DFT results

AlGaN:Si (Al content 55%, Si concentration 10^19.5 cm⁻³, T_growth = 1050 °C, Δμ(N) = −0.5 eV); our DFT code (r2SCAN, Freysoldt); log10 of the free electrons per cm³ 18.56; log10 of the cation vacancies per cm³, bound ones included 18.97; supersaturation of the donor 0.464 eV
AlGaN:Si (Al content 81%, Si concentration 10^19.1 cm⁻³, T_growth = 1050 °C, Δμ(N) = −0.1 eV); our DFT code (r2SCAN, Freysoldt); log10 of the free electrons per cm³ 16.26; supersaturation of the donor 0.362 eV
AlGaN:Si (Al content 30%, Si concentration 10^19.5 cm⁻³, T_growth = 900 °C, Δμ(N) = −1 eV); our DFT code (r2SCAN, Freysoldt); log10 of the free electrons per cm³ 19.43; supersaturation of the donor 0.517 eV
10^18 cm⁻³ Si in AlGaN with 85% Al, grown at 1300 °C and Δμ(N) = −1 eV; our DFT code (r2SCAN, Freysoldt); log10 of the free electrons per cm³ 17.76; log10 of the fixed negative charges per cm³ 16.83; supersaturation of the donor -0.0788 eV
AlGaN:Si (Al content 40%, Si concentration 10^17.7 cm⁻³, T_growth = 1300 °C, Δμ(N) = −1 eV); VASP (PBEsol, Makov-Payne); log10 of the free electrons per cm³ 17.52; log10 of the cation vacancies per cm³, bound ones included 2.894; supersaturation of the donor -1.58 eV
10^17.6 cm⁻³ Si in AlGaN with 90% Al, grown at 1300 °C and Δμ(N) = −1.1 eV; HSE (32% exact exchange) defect energies with charge neutrality; log10 of the free electrons per cm³ 17.01; log10 of the fixed negative charges per cm³ 17.16; supersaturation of the donor -0.0723 eV
10^17.7 cm⁻³ Si in AlGaN with 88% Al, grown at 1300 °C and Δμ(N) = −1 eV; HSE (32% exact exchange) defect energies with charge neutrality; log10 of the free electrons per cm³ 17.21; log10 of the fixed negative charges per cm³ 17.15; supersaturation of the donor -0.0328 eV
AlGaN:Si (Al content 33%, Si concentration 10^19.3 cm⁻³, T_growth = 1200 °C, Δμ(N) = −1 eV); our DFT code (r2SCAN, Freysoldt); log10 of the free electrons per cm³ 19.30; log10 of the cation vacancies per cm³, bound ones included 15.31; supersaturation of the donor 0.104 eV